Computed values

1. NbSiSb [P4/nmm, #129], (101) surface plane, 13.3 Å thin film: DFT-LDA N(E) within ~0.2 eV of E<sub>F</sub> 0.605 states/eV per atom
2. Ti<sub>2</sub>Ni<sub>2</sub>Ga intermetallic [P4/mbm, #127], (101) surface plane, 9.6 Å thin film: HSE12s N(E) within ~0.2 eV of E<sub>F</sub> 0.464 states/eV per atom
3. yttrium gallium arsenide Y<sub>6</sub>GaAs<sub>2</sub>, (10-10)-cut slab, around 14 Å in thickness, indices relative to the ordered structure's axes, outermost Y exchanged for Lu: hybrid DFT (HSE06) N(E) within ~0.2 eV of E<sub>F</sub> 0.674 states/eV per atom
4. Li2NbF6 [P-31m], (10-10) surface, 4.3 Å film: DFT (PBEsol) N(E) within ~0.2 eV of E<sub>F</sub> 1.598 states/eV per atom
5. Co<sub>3</sub>PdNi intermetallic [Cmcm, #63], (001) surface plane, 6.0 Å thin film: DFT (r2SCAN) N(E) within ~0.2 eV of E<sub>F</sub> 0.768 states/eV per atom, spin polarization ratio near the Fermi energy -62.29 %, maximum site-projected spin moment 2.130 μ_B
6. BaSr3Zn2 [P4mm], (110) surface, 11.1 Å film: hybrid DFT (HSE06) (remark: doubtful) N(E) within ~0.2 eV of E<sub>F</sub> 0.935 states/eV per atom
7. Mg<sub>5</sub>Pd<sub>4</sub>Sn intermetallic [P4/mmm, #123]: BEEF-vdW N(E) within ~0.2 eV of E<sub>F</sub> 0.331 states/eV per atom
8. calcium niobium boride CaNbB<sub>4</sub> [P6/mmm, #191], (11-20) surface plane, 4.6 Å thin film: SOGGA (remark: doubtful) N(E) within ~0.2 eV of E<sub>F</sub> 0.298 states/eV per atom
9. Ti<sub>2</sub>NbCN<sub>2</sub> [I4/mmm, #139]: DFT (PBEsol) N(E) within ~0.2 eV of E<sub>F</sub> 0.344 states/eV per atom, shear modulus (VRH average) 205.4 GPa, Young's modulus E in the Hill approximation 503.0 GPa, elastic constant C<sub>11</sub> 564.0 GPa, elastic constant C<sub>12</sub> 230.5 GPa, elastic constant C<sub>13</sub> 114.9 GPa
10. BaPd<sub>2</sub>Ga intermetallic [P6<sub>3</sub>/mmc, #194], (10-10) surface plane, 11.4 Å thin film: HISS N(E) within ~0.2 eV of E<sub>F</sub> 0.556 states/eV per atom
11. AgCu<sub>3</sub>Al<sub>2</sub> intermetallic [P3m1, #156], (11-20) surface plane, 6.9 Å thin film: DFT (PBEsol) (remark: doubtful) N(E) within ~0.2 eV of E<sub>F</sub> 0.334 states/eV per atom
12. Sb<sub>3</sub>Te<sub>2</sub>Se<sub>2</sub> [C2/m, #12], (010) surface plane, 10.7 Å thin film: DFT (r2SCAN) N(E) within ~0.2 eV of E<sub>F</sub> 0.267 states/eV per atom
13. Nb3V4Sn2 [P-3m1], (11-20) surface, 9.0 Å film: SG4 N(E) within ~0.2 eV of E<sub>F</sub> 1.208 states/eV per atom
14. Mg4In5Ga [P-1]: MS-PBEl N(E) within ~0.2 eV of E<sub>F</sub> 0.362 states/eV per atom
15. Au2Cu8Si, (100) film, about 13 Å thick (on the ordered crystal's own axes), with Pt for the outermost Au: hybrid DFT (HSE06) (remark: doubtful) N(E) within ~0.2 eV of E<sub>F</sub> 0.186 states/eV per atom
16. Ca<sub>2</sub>LaNi intermetallic [P4mm, #99]: HSEsol N(E) within ~0.2 eV of E<sub>F</sub> 0.606 states/eV per atom, ⟨v<sub>F</sub>⟩ 4.368 10⁵ m/s